Calculated properties

Formula; Symmetry; Theory; Remark; Calculated largest gap near EF [eV]; Calculated HOMO-LUMO gap [eV]
In4NAs3; P-4m2; PBE0; doubtful: the k-mesh, or the interpolation on it, may be too coarse; 0.423; 0.423